Formula  Space group  System  Method  Remark  Density of states within about 0.4 eV of the Fermi level [states/eV per atom]
Hf5Al11  P4mm  neutral Al vacancy (site 4 of 7), 32-atom cell  r2SCAN  -  0.366
NaInGe  F4̄3m  Mg on the Na site (Mg(Na)), 1 in 8  AM05  -  0.175
Mg₁₂AuIn₃  P4/mmm  neutral Mg vacancy (V(Mg)) (site 5 of 5), 32-atom cell  PBEsol  doubtful  0.446
NiAu₅Cu₆  Cmmm  neutral Au vacancy (V(Au)) (site 2 of 3), 36-atom cell  PBEsol  -  0.379